DFT results

Ga-Zn-O in the amorphous phase (Ga:Zn at. ratio 2:1), O atom (of a hydroxyl; neighbours Zn at 1.91 Å (which has 4 O), Zn at 1.95 Å (4 O), Zn at 2.07 Å (4 O); H at 1.017 Å; 1.02 Å from the defect) at interstitial H (charge +1; as a hydroxyl; nearest metals Zn at 2.2 Å, Zn at 2.4 Å, Zn at 2.5 Å, Ga at 2.7 Å and Zn at 2.9 Å), 1 eV broadening, energy scale calibrated to ZnO's measured peak; LAK with a full core hole on r2SCAN geometries (remark: such values missed their lab check; a learned potential made the glass); photon energy at which the O K-edge absorption cross section first reaches 0.25 Mb 533.53 eV; center of gravity of the O K-edge absorption from 528 to 548 eV 540.00 eV; position of the 1st of 2 absorption peaks at the O K edge 539.9 eV; O K-edge NEXAFS peak energy (2nd peak out of 2) 543.9 eV
Ga-Zn-O in the amorphous phase (Ga:Zn at. ratio 1:1), Zn atom (neighbours O at 1.90, 1.98 and 2.03 Å; H at 1.67 Å; nearest metal Ga at 2.98 Å; 1.67 Å from the defect) at an O vacancy holding one H (charge 0; as H on metal; the missing O was bonded to 1 Ga and 3 Zn; nearest metals Zn at 1.8 Å, Zn at 1.9 Å, Ga at 1.9 Å, Ga at 2.9 Å and Zn at 3.0 Å); HSE06 on r2SCAN geometries (remark: a learned potential made the glass; it may ionize in a larger cell; this form is never the stable one in HSE06); s-orbital spin population in the atom's PAW sphere 0.002 electrons; p-orbital spin population in the atom's PAW sphere 0.008 electrons; local d spin magnetization in the PAW sphere 0.010 electrons
gas-phase reaction HfCl4 + SiH3OSiOSiH3 → Hf(SiCl(OSiH3)2)Cl3, second reactant: a molecular model of a twofold Si, which is a silylene; surface modeled: silica; ωB97M-V//ωB97X-D3(BJ) (remark: not checked against measurements; the new group bends back onto the metal, which a surface may not allow); enthalpy of reaction at 298 K -42.7 kJ mol⁻¹; reaction Gibbs energy Δ$_{r}$G at 100 °C and 1 bar 18.8 kJ mol⁻¹; reaction Gibbs energy Δ$_{r}$G at 200 °C and 1 bar 36.4 kJ mol⁻¹; reaction Gibbs energy Δ$_{r}$G at 300 °C and 1 bar 54.0 kJ mol⁻¹; reaction Gibbs energy Δ$_{r}$G at 400 °C and 1 bar 71.5 kJ mol⁻¹
the gas-phase dissociation Co(CF3)(CO)3 → Co(CF3)(CO)2 + CO; B2GP-PLYP-D3(BJ)//ωB97X-D3(BJ) (remark: not checked against measurements; a ground state's spin is unsure); dissociation energy at 0 K 1.86 eV
amorphous In-Ga-Zn-O (In:Ga:Zn = 4:1:1), O atom (bonded to 3 In; 2.83 Å from the defect) at an O vacancy (charge 0; the missing O was bonded to 2 In and 1 Ga; nearest metals In at 1.3 Å, In at 1.9 Å, Ga at 2.6 Å, Zn at 3.1 Å and In at 3.9 Å); r²SCAN (remark: such values missed their lab check; a learned potential made the glass); ¹⁷O quadrupole coupling C_Q (eQV_zz/h) 4.79 MHz; quadrupolar asymmetry 0.60
the reaction SiH2I2* → SiHI2* + H* on Si-terminated CoSi2(111) precovered with 3.6 CO per nm², 1.12 nm² cell; harmonic transition-state theory on rev-vdW-DF2 (remark: this method missed its lab check on clean surfaces' barriers); base-10 logarithm of the forward reaction rate constant in s⁻¹ at 200 °C 6.3; base-10 logarithm of the forward reaction rate constant in s⁻¹ at 300 °C 7.4; base-10 logarithm of the forward reaction rate constant in s⁻¹ at 400 °C 8.1; base-10 logarithm of the per-site reverse rate constant in s⁻¹ at 300 °C and unit coverages 2.4; log10 of the probability of reaction per impinging gas molecule at 300 °C, provided the layer does not block it -4.7
diffusion of subsurface F toward the Cu(100) surface, the most weakly bound atom of an adsorbed layer of 10.2 F atoms/nm² (6 per cell), with the others left on the surface, from its most stable site 2.15 to 4.3 Å deep to that on the surface; BEEF-vdW on rescaled rev-vdW-DF2 geometries (remark: not checked against measurements; a host atom moved far off its site; metastable, as a structure with a displaced host atom lies lower; a lower route may have been missed; the saddle leads to a state with another adatom moved; not the effective barrier, as the route passes a lower minimum that would trap the atom); E$_{TS}$ − E$_{IS}$ without zero-point energy 0.04 eV
Al–acac cleavage in Al(N(CH$_{3}$)$_{2}$)2(acac)* yielding Al(N(CH$_{3}$)$_{2}$)2* + acac* on the Al/Ru-terminated RuAl(110) slab, acac: acetylacetonate; rev-vdW-DF2 (remark: this method puts whole depositions too far uphill); ΔE$_{rxn}$ (species adsorbed separately) 0.56 eV
hydroxylated wurtzite ZnO(0001) (5.6 bridging OH/nm²), surface Zn atom (bonded to 3 O, and to N of the adsorbate; 1.3 Å below the adsorbate-free surface's top heavy atom) beside reacted trisilylamine (split into H8NSi3 (on O and Zn) and H (on Zn)), coverage 0.92 per nm²; r2SCAN+rVV10 (remark: the slab has an unscreened polarization field; other products may be lower); shortest Zn-O bond distance 1.95 angstrom; maximum Zn–O bond length 2.01 angstrom; distance from surface Zn to the bonded N atom of the adsorbate 2.15 angstrom
O-covered Ir(111) (0.25 ML, fcc sites, 2×2), Al atom (bonded to 3 H and N) of intact adsorbed AlH3(NMe3), coverage 0.98 per nm²; r2SCAN ΔSCF on r2SCAN+rVV10 geometries (remark: not checked against measurements; at best metastable, as a reacted form is lower); core-level Al 2p3/2 binding-energy shift (relative to Al bonded to 3 H and N in gaseous AlH3(NMe3), after adding the adsorbate-free surface's work function) -0.86 eV; initial-state part of the Al 2p3/2 shift (relative to Al bonded to 3 H and N in gaseous AlH3(NMe3), after adding the adsorbate-free surface's work function) 0.15 eV; final-state (screening) part of the Al 2p3/2 shift (relative to Al bonded to 3 H and N in gaseous AlH3(NMe3), after adding the adsorbate-free surface's work function) -1.01 eV
the reaction Al(C2H5)I2* → AlI2* + C2H5* on Al/Cu-terminated η2-CuAl(001) (axes b < c < a); optB88-vdW//rev-vdW-DF2 (remark: this method puts whole depositions too far uphill); ΔE$_{rxn}$ (species adsorbed separately) 0.10 eV
amorphous indium niobium oxide (In:Nb = 5:1 in atomic ratio) with interstitial hydrogen, mean over sites; HSE06 (relaxed in HSE06) + transition-state theory with r2SCAN prefactors (remark: a learned potential made the glass; not checked against measurements; only 4 of 12 sites gave a value; in r2SCAN it would probably ionise first at some sites); common logarithm of the jump frequency in s⁻¹, lowest-barrier step from H on a metal to a hydroxyl group, charge -1, 100 °C 1.5; common logarithm of the jump frequency in s⁻¹, lowest-barrier step from H on a metal to a hydroxyl group, charge -1, 250 °C 4.9; common logarithm of the jump frequency in s⁻¹, lowest-barrier step from H on a metal to a hydroxyl group, charge -1, 400 °C 6.8
Ru(0001), with a quarter layer of O in hcp hollows (2×2), band of the rock of CH3 bonded to Si (mixed with the antisymmetric Si-C stretch of CH3 bonded to Si; the 3rd highest in wavenumber of 3 such; 3 modes per cell) at the reacting site after the step SiMe3(NMe2) → SiMe3* + NMe2*, 1.0 nm² cell; GGA-PBEsol (remark: such values missed their lab check in r2SCAN+rVV10; the product may have lower forms); intensity-weighted ⟨ν̃_harm⟩ 654 cm^-1
rhombohedral lanthanum aluminum oxide, ($\mathrm{Si_{Al}}$–$\mathrm{Mg_{Al}}$) defect complex, in its lowest form at each charge; HSE (remark: rough, as the host's stress is far from linear; not checked against measurements); rate of change with pressure of E$_{T}$ − E$_{V}$ for the (+1/0) level -5 meV/GPa; pressure coefficient of the depth of the (+1/0) charge transition level below the conduction band edge -4 meV/GPa
adsorbate-free hexagonal-phase La$_{2}$O$_{3}$(0001), ordered monolayer of the phosphonic acid C6H7O3P (R-PO(OH)2 → RPO3H* + H*, R = phenyl, H* on a surface anion), 4.99 molecules per nm², 2 per cell; rev-vdW-DF2 (remark: not checked against measurements; protons moved, so the layer isn't quite the equation's product; includes a rearrangement of the surface); per-molecule reaction energy ΔE$_{r}$ (from the uncoated surface and gaseous reactant, ΔE$_{r}$ < 0 favorable) -2.84 eV; energy change per unit area on reaction of the gas with the uncoated surface (negative if energy is released) -14.2 eV/nm²
EtSH adsorbed on GaAs(110), with one OH on each top Ga and one H on each top As, coverage 0.74 per nm², intact; r2SCAN+rVV10 (remark: the surface is metastable, as it has a lower form; at best metastable, as a reacted form is lower in r2SCAN+rVV10); sum of the net atomic Bader charges over the adsorbate 0.02 e; vacuum energy level shift on adsorption 0.09 eV
amorphous Ga2O3, O atom (bonded to 3 Ga; 3.14 Å from the defect) at interstitial H (charge -1; as a hydroxyl; nearest metals Ga at 2.4 Å, Ga at 2.5 Å, Ga at 2.7 Å, Ga at 2.7 Å and Ga at 2.8 Å); LAK on r2SCAN geometries (remark: such values missed their lab check; a learned potential made the glass; metals trap two of the electrons); ¹⁷O quadrupole coupling C_Q (eQV_zz/h) 5.40 MHz
pre-reactive complex for the protonolysis reaction TaF$_{5}$ + CH$_{3}$SH → Ta(CH$_{3}$S)F$_{4}$ + HF in the gas phase, singlet; PBE0-D3(BJ)//ωB97X-D3(BJ) (remark: not checked against measurements); ΔH_298 with respect to the isolated reactants -77.0 kJ mol⁻¹
(0001)-oriented β-Si$_{3}$N$_{4}$ with 6.0 NH$_{2}$ and 6.0 NH surface species per nm², band of the antisymmetric C-H stretch of CH3 bonded to O (4 modes per cell) at the reacting site after the step N-H* + SiPh(OMe)3 → N-SiPh(OMe)2* + MeOH, 1.5 nm² cell; rev-vdW-DF2 (remark: not checked against measurements; the product may have lower forms); IR intensity per cell with the field normal to the surface 12 km/mol
the reaction SiH3Cl* → SiH3* + Cl* on Ni-terminated δ-Ni2Si(100) (axes b < a < c) precovered with 2.9 PF3 per nm², 1.05 nm² cell; rev-vdW-DF2 (remark: the barrier may be too high, as the path starts above the reactants' lowest state; the layer rearranges into a higher form than its reference, and a lower one may exist); transition-state Si–Cl bond length for the bond being broken 2.81 angstrom; imaginary frequency of the transition state (magnitude, rigid slab) 115 cm^-1; Q$_{ads}$^TS (Bader, net) -0.31 e; ZPE correction to the forward barrier -0.02 eV
an extra Ge atom in organosilicate glass (SiCOH) with one methyl group to three Si, charge +2, mean over cells' lowest sites; r²SCAN (remark: this method missed its lab check; the glass is a bond-switching model); nearest-neighbor distance of Ge 2.07 angstrom
TS2 for aqueous cleavage of the Si-Si bond of SiH(SiH$_{3}$)$_{2}$-SiH$_{3}$ (silicon cluster model) by OH⁻, 6 further explicit waters, etchant at 1 mol/L, associative path; at this point: Si-Si breaks; B3LYP-D4/C-PCM; Si-Si bond distance (bond to the leaving group) 3.057 angstrom; abs(ν$_{imag}$) 71 cm^-1
the reaction Zr(CH2)(CH3)Cp2* → Zr(CH3)Cp2* + CH2* on Al-terminated D023-ZrAl3(110); harmonic transition-state theory on rev-vdW-DF2 (remark: this method missed its lab check on barriers; the barrier may be too low, as DFT didn't follow the whole path); base-10 logarithm of the forward reaction rate constant in s⁻¹ at 200 °C 0.9; base-10 logarithm of the forward reaction rate constant in s⁻¹ at 300 °C 3.1; base-10 logarithm of the forward reaction rate constant in s⁻¹ at 400 °C 4.6; base-10 logarithm of the per-site reverse rate constant in s⁻¹ at 300 °C and unit coverages 0.8
bare Co(0001), P atom (bonded to 3 H, and to 2 Co of the surface) of intact adsorbed PH3, coverage 1.19 per nm²; r2SCAN on r2SCAN+rVV10 geometries (remark: at best metastable, as a reacted form is lower); P Bader charge (ground state) 1.04 e; Bader atomic charge q(P) in the core-hole final state, hole charge counted 0.02 e; ΔN$_{Bader}$ of the adsorbate (core-hole state minus ground state, overestimates charge transfer) 0.92
clean GaN(10$\bar{1}$0) slab, surface Ga atom (bonded to 3 N, and to C of the adsorbate; 0.1 Å below the adsorbate-free surface's top heavy atom) beside intact adsorbed hexafluoroacetylacetone (enol), coverage 1.01 per nm²; HSE06 ΔSCF on r2SCAN+rVV10 geometries (remark: its lab check passed, but had no case like this; at best metastable, as a reacted form is lower); E$_{B}$(Ga 2p3/2) − E$_{B}$(substrate Ga 2p3/2) 0.74 eV
Ge dangling bond (backed by two Si and one Ge) with added OH near the interface of SiO2 on relaxed Si0.75Ge0.25(001), 0.9 Å into the Si0.75Ge0.25 from interface 1; r²SCAN (remark: one site in one model; one charge is only metastable; a lower structure may be missing; the passivant also bonds to other atoms; a lower electronic state wasn't relaxed; its rebonding leaves an atom further out short of a bond; the same calculation in HSE06 missed its lab check); energy of the +2/+1 transition level relative to the valence-band edge of Si$_{0.75}$Ge$_{0.25}$ -0.19 eV; energy of the +2/0 transition level relative to the valence-band edge of Si$_{0.75}$Ge$_{0.25}$ -0.40 eV
amorphous In-Ga-Zn-O (In:Ga:Zn = 3:1:1), In atom (neighbours O at 2.10, 2.21, 2.23, 2.35 and 2.40 Å; H at 1.81 Å; nearest metal Zn at 2.95 Å; 1.81 Å from the defect) at an O vacancy with one H 2.2 Å away (charge -1; as H on metal; the missing O was bonded to 2 In and 1 Zn; the metals nearest to the vacant site are In at 1.6 Å, Zn at 1.7 Å, In at 2.4 Å, Ga at 3.3 Å and In at 3.5 Å); HSE06 ΔSCF on r2SCAN geometries (remark: not checked against measurements; a learned potential made the glass; it may ionize in a larger cell; metals trap two of the electrons, and in HSE06 such forms are almost never as stable as charge +1; without the cell's charged background, about 0.2 eV higher per unit of positive charge); XPS chemical shift ΔE$_{b}$ of the In 3d level relative to its mean in the defect-free film -0.16 eV
adsorbed Mo(C$_{6}$H$_{6}$)(CO)$_{3}$ on Mo(110) with preadsorbed CO at 9.1 per nm², 1.75 nm² cell; rev-vdW-DF2; shortest Mo-Mo bond length at the adsorbate/surface interface 2.84 angstrom; shortest C-Mo distance (adsorbate C, surface Mo) 2.17 angstrom; shortest O-Mo distance (adsorbate O, surface Mo) 2.10 angstrom; longest Mo–C bond in the adsorbed species 2.43 angstrom; d$_{max}$(C-C) within the adsorbate 1.42 angstrom; longest C–O bond in the adsorbed species 1.35 angstrom
niobium phosphide (NbP) (I4$_{1}$md), self-supporting film (orientation (112), thickness 0.66 nm), 6 atomic layers, unlike faces with the top one Nb-terminated, with 3.4 H atoms/nm² adsorbed in an ordered layer on the top face, 300 K, current along [11-1]; PBEsol on rescaled r2SCAN geometries (remark: not checked against measurements); width-normalized ballistic conductance 2.06 G₀/nm; ballistic conductance per unit cross-sectional area 0.245 ×10¹⁵ S/m²; conductance per unit cross section relative to bulk in the ballistic limit 6.39; CRTA conductivity divided by the bulk value at identical τ 3.75
cubic yttrium(III) oxide, ($\mathrm{Zr_{Y}}$–$\mathrm{Zr_{Y}}$) defect complex, charge -1, spin 1/2, on the Y site with 6 O at a mean 2.28 Å and the Y site with 6 O at a mean 2.28 Å, about C1 symmetry, nucleus: Y with 6 O at 2.25 to 2.36 Å, 3.76 Å from the atom with the most spin; HSE; net spin within the atom's Voronoi cell 0.062 electrons; s-orbital spin population in the atom's PAW sphere 0.001 electrons; p-orbital spin population in the atom's PAW sphere 0.009 electrons; d-projected spin magnetization within the atom's PAW sphere 0.030 electrons; atomic f spin population ρ$_{f}$ (PAW sphere) 0.003 electrons
germanium (100)-(2×1) surface whose dimers each carry one OH and one H, with OH always on the same side of the row, etch step (*Ge)2(*GeH)Ge(OH) + HCl(g) → (*Ge)2GeCl(OH) + *GeH2 (HCl breaking the Ge-Ge dimer bond), at the Ge that starts bonded to O at 1.80, Ge at 2.44, Ge at 2.45 and Ge at 2.51 Å, whose 2.51 Å bond breaks, 1.28 nm² cell; HSE06-D3(BJ)//r2SCAN+rVV10 with a ωB97M-V cluster correction (remark: r2SCAN+rVV10 missed its lab check on barriers; a higher saddle may lie on the way; a lower path may exist; a proton is already shared or passed in the adsorbed state); E$_{act}$ (adsorbed reactants → TS) 1.87 eV
bare TiN(100), ordered monolayer of the alkyne C12H5F17 (R-C≡CH → RCC* + ½ H2, R = 1H,1H,2H,2H-perfluorodecyl), 3.74 molecules per nm², 2 per cell; r2SCAN+rVV10 on rev-vdW-DF2 geometries (remark: this kind of calculation missed its lab check; such changes were mostly too negative); Φ$_{coated}$ − Φ$_{uncoated}$ 2.64 eV